DFT results

hybrid DFT (HSE06) gives Zn2CuCa2As3 [#194] a calculated band gap of 0.8 eV.
revTPSS gives a native nitrogen interstitial in Ti3Hf2N4 [#164] a binding energy of a single interstitial N atom of 2.95 eV, a partial atomic volume of a single added N atom of 1.7 Å^3 and a change in total magnetization of the cell upon insertion of one N atom of 0.00 Bohr magnetons.
DFT (r2SCAN) gives Sc2Zr3C4 [C2/m] (remark: the magnetic order is undecided) a net magnetic moment μ of 0.1 μB per atom.
an optimally tuned hybrid (PBE-based) gives MgCu2SiTe4 [#121] a tuned short-range Hartree–Fock exchange fraction of 34.2 % and a WF spread Ω for the orbital used to tune the hybrid of 3.02 Å².
r²SCAN+rVV10 predicts that a (20-1)-oriented surface of InSb2Se [#2] has an ionization potential of 4.9 eV.
DFT (r2SCAN) gives a (321)-oriented surface of IrNiHf4 [#97] a specific surface energy of 2.1 J m-2.
DFT (r2SCAN) gives HfZr5N6 [C2/m] an E_form of -1.9 eV/atom.
BEEF-vdW, on RPBE's structures gives a (061)-oriented surface of Al2Mn3B2 [#65] a BEEF-vdW oxygen adsorption energy E_ads of -1.41 eV, a BEEF-vdW-computed energy of adsorption for OOH of 2.97 eV and a ΔE_O* − ΔE_OOH* (BEEF-vdW) of -4.37 eV.
DFT (r2SCAN) gives NbSb3O7 [#20] a V/N of 15 A^3/atom.
DFT (r2SCAN) gives a single fluorine impurity atom in Nb5C2 [#15] a solution energy of F on the C site of -2.55 eV, an enthalpy of solution of F substituting for C at the solubility limit of 1.68 eV and a relaxation volume of F on the C site of 1.4 Å^3.
RPBE predicts that a (001)-oriented surface of Ga2CuAsS2 [#119] has a carbon adsorption energy calculated with the RPBE functional of 5.09 eV.
DFT (r2SCAN) predicts that Sn15Be16AgAs32 [#81] has a mass per unit volume of 5.20 g/cm3, a decomposition energy (negative if stable) of 33 meV per atom, a cohesive energy of 3.41 eV/atom and a total density of states (TDOS) at E_F of 0.16 per eV per atom.